DFT results

Calculations on the reaction O-H* + MoOCl4 → O-MoOCl3* + HCl on amorphous InGaZnO4 with 6.9 OH per nm² (1.16 nm² cell, gas at 10 Pa) with transition-state theory on optB88-vdW//r²SCAN+rVV10 (remark: r2SCAN+rVV10 missed its lab check on sticking probabilities; a higher saddle may lie on the way; an unconfirmed saddle; from a constrained structure, not a true saddle; one patch of a glass that a learned potential made; the slab has a lower form; with estimated vibrations) yield a lg of the reactive collision probability at the surface at 250 °C of 0.0.

With transition-state theory on rev-vdW-DF2//r²SCAN+rVV10, we obtain for the reaction W(CO)6 → W(CO)5* + CO* at a full inhibitor layer of aniline (bound by aniline → C6H6N* + ½ H2; 2.7 per nm²), less one molecule per cell, on bare tungsten(110) (at a gas pressure of 10 Pa, in a 1.48 nm² simulation cell) (remark: not checked against measurements; from a constrained structure, not a true saddle; the top may be a constrained point on the way into the layer; with estimated vibrations) a lg of the reactive collision probability at the surface at 250 °C of -2.0.

With transition-state theory on r²SCAN+rVV10, we obtain for the reaction [C2H5S]* + Ru(EtCp)2 → EtCp* + [C2H5S]Ru(EtCp) (Ru(EtCp)2 = bis(ethylcyclopentadienyl)ruthenium) at a full inhibitor layer of ethanethiol (bound by EtSH → C2H5S* + ½ H2; 5.0 per nm²) on bare TiN(100) surface (at a gas pressure of 10 Pa, in a 1.78 nm² simulation cell) (remark: not checked against measurements; a higher saddle may lie on the way; no saddle was found; the products lie above the transition state; with estimated vibrations) a lg of the reactive collision probability at the surface at 250 °C of -37.1.

Calculations on the reaction MoO2Cl2 → MoO2Cl* + Cl* on bare rhodium(111) (at a gas pressure of 10 Pa, in a 0.99 nm² simulation cell) with transition-state theory on rev-vdW-DF2//r²SCAN+rVV10 (remark: this method missed its lab check on sticking probabilities; an upper limit; its electronic state is in doubt; no saddle was found; r2SCAN+rVV10's magnetism here may be an artefact) yield a lg of the reactive collision probability at the surface at 250 °C of 0.0.

With transition-state theory on r²SCAN+rVV10, we obtain for the reaction MoF6 → MoF4* + F* + F* on bare tantalum(110) (at a gas pressure of 10 Pa, in a 1.23 nm² simulation cell) (remark: this method missed its lab check on sticking probabilities; an upper limit; no saddle was found) a lg of the reactive collision probability at the surface at 250 °C of 0.0.

With transition-state theory on optB88-vdW//r²SCAN+rVV10, we obtain for the reaction O-H* + Mn(iPr-amd)2 → O-Mn(iPr-amd)* + HiPr-amd (Mn(iPr-amd)2 = bis(N,N'-diisopropylacetamidinato)manganese) on amorphous SiO2 with 4.1 OH per nm² (1.45 nm² cell, gas at 10 Pa) (remark: r2SCAN+rVV10 missed its lab check on sticking probabilities; an upper limit; no saddle was found; one patch of a glass that a learned potential made; the slab has a lower form) a lg of the reactive collision probability at the surface at 250 °C of 0.0.

With transition-state theory on optB88-vdW//r²SCAN+rVV10, we obtain for the reaction MoF6 → MoF4* + F* + F* at a full inhibitor layer of trimethoxy(propyl)silane (bound by Si(nPr)(OMe)3 → SiC5H13O2* + CH2O* + ½ H2; 2.0 per nm²), less one molecule per cell, on bare molybdenum(110) (at a gas pressure of 10 Pa, in a 1.54 nm² simulation cell) (remark: not checked against measurements; an upper limit; with estimated vibrations) a lg of the reactive collision probability at the surface at 400 °C of 0.0.

Calculations on the reaction Ru(PhEt)(Et-chd) → Ru(PhEt)* + Et-chd (Ru(PhEt)(Et-chd) = (1-ethyl-1,4-cyclohexadiene)(ethylbenzene)ruthenium) on native oxide of tungsten, modeled as amorphous WO3 with 4.1 OH per nm² (at a gas pressure of 10 Pa, in a 1.46 nm² simulation cell) with transition-state theory on rev-vdW-DF2//r²SCAN+rVV10 (remark: this method missed its lab check on sticking probabilities; a lower path may exist; an upper limit; from a constrained structure, not a true saddle; one patch of a glass that a learned potential made; with estimated vibrations) yield a lg of the reactive collision probability at the surface at 250 °C of -7.1.

With transition-state theory on HSE06-D3(BJ)//r²SCAN+rVV10, we obtain for the reaction [C2H5O]* + Mo(NtBu)2(NMe2)2 → NMe2* + [C2H5O]Mo(NtBu)2(NMe2) (Mo(NtBu)2(NMe2)2 = bis(tert-butylimido)bis(dimethylamido)molybdenum) at a full inhibitor layer of ethanol (bound by EtOH + OH* → C2H5O* + H2O; 5.4 per nm²), less one molecule per cell, on amorphous Al2O3 with 7.2 OH per nm² (1.11 nm² cell, gas at 10 Pa) (remark: not checked against measurements; from a constrained structure, not a true saddle; one patch of a glass that a learned potential made; the constraint may raise the top; the slab has a lower form; with estimated vibrations) a lg of the reactive collision probability at the surface at 250 °C of -19.5.

With transition-state theory on HSE06-D3(BJ)//r²SCAN+rVV10, we obtain for the reaction Mo(PhEt)2 → Mo(PhEt)* + PhEt (Mo(PhEt)2 = bis(ethylbenzene)molybdenum) on bare a-HfO2 (at a gas pressure of 10 Pa, in a 1.19 nm² simulation cell) (remark: r2SCAN+rVV10 missed its lab check on sticking probabilities; a higher saddle may lie on the way; a lower path may exist; an unconfirmed saddle; an upper limit; one patch of a glass that a learned potential made) a lg of the reactive collision probability at the surface at 250 °C of -7.9.

With transition-state theory on optB88-vdW//r²SCAN+rVV10, we obtain for the reaction RuO4 → RuO3* + O* at a full inhibitor layer of butanethiol (bound by BuSH → C4H9S* + ½ H2; 6.1 per nm²) on bare Cu(111) (1.48 nm² cell, gas at 10 Pa) (remark: not checked against measurements; from a constrained structure, not a true saddle; the inhibitors move aside, over an unknown barrier; the top may be a constrained point on the way into the layer; the top of the way in, as none of the reaction's own was located; with estimated vibrations) a lg of the reactive collision probability at the surface at 250 °C of -9.2.

Calculations on the reaction Ru(tmm)(CO)3 → Ru(tmm)(CO)2* + CO (Ru(tmm)(CO)3 = tricarbonyl(trimethylenemethane)ruthenium) at a full inhibitor layer of acetic acid (bound by AcOH + OH* → C2H3O2* + H2O; 4.1 per nm²) on amorphous MoO3 slab with a surface OH density of 4.1 per nm², modeling the native oxide on molybdenum (at a gas pressure of 10 Pa, in a 1.46 nm² simulation cell) with transition-state theory on optB88-vdW//r²SCAN+rVV10 (remark: not checked against measurements; from a constrained structure, not a true saddle; one patch of a glass that a learned potential made; the reference layer relaxed to a lower form; with estimated vibrations) yield a lg of the reactive collision probability at the surface at 250 °C of -13.6.

With transition-state theory on r²SCAN+rVV10, we obtain for the reaction C5H7O2* + H2O → Hacac + OH* at a full inhibitor layer of acetylacetone (enol) (bound by Hacac → C5H7O2* + H*; 2.6 per nm²) on bare C54-TiSi2(001) (1.57 nm² cell, gas at 10 Pa) (remark: this method missed its lab check on layers' densities and losses; the slab has a lower form) a lg of the reactive collision probability at the surface at 250 °C of -10.4.

With transition-state theory on optB88-vdW//r²SCAN+rVV10, we obtain for the reaction [C4H9S]* + TiI4 → I* + [C4H9S]TiI3 at a full inhibitor layer of butanethiol (bound by BuSH → C4H9S* + ½ H2; 5.7 per nm²), less one molecule per cell, on bare ruthenium(0001) (at a gas pressure of 10 Pa, in a 1.57 nm² simulation cell) (remark: not checked against measurements; from a constrained structure, not a true saddle; the products lie above the transition state; the top may be a constrained point on the way into the layer; with estimated vibrations) a lg of the reactive collision probability at the surface at 400 °C of -5.4.

With transition-state theory on optB88-vdW//r²SCAN+rVV10, we obtain for the reaction C4H9O3P* + H* + H2O → BuPO3H2 + OH* at a full inhibitor layer of butylphosphonic acid (bound by BuPO3H2 → PC4H10O3* + H*; 2.8 per nm²) on wurtzite CoO(0001) with 5.7 bridging OH per nm² (a model of cobalt's native oxide) (1.40 nm² cell, gas at 10 Pa) (remark: r2SCAN+rVV10 missed its lab check on layers' densities and losses; a higher saddle may lie on the way; an unconfirmed saddle; this method nearly closes the oxide's gap; with estimated vibrations) a lg of the reactive collision probability at the surface at 250 °C of -12.3.

With transition-state theory on optB88-vdW//r²SCAN+rVV10, we obtain for the reaction N-H* + MoO2Cl2 → N-MoO2Cl* + HCl on θ-phase TaN(0001) capped by one monolayer of NH in the next N positions (at a gas pressure of 10 Pa, in a 0.89 nm² simulation cell) (remark: r2SCAN+rVV10 missed its lab check on sticking probabilities; its electronic state is in doubt; with estimated vibrations) a lg of the reactive collision probability at the surface at 250 °C of -6.7.